Simulation summary

SevenNet-0 (machine-learned potential) predicts that a substitutional Co impurity at the Cu site in stannite SnCdCu₂S₄ (1 of 8 replaced) has an energy of substitution of 0.55 eV.
r²SCAN+D3(BJ)+SOC gives a substitutional Zr impurity at the Sc site in cubic CaScZn₄ intermetallic (F4̄3m) (1 of 4 replaced) an energy of substitution of 0.56 eV.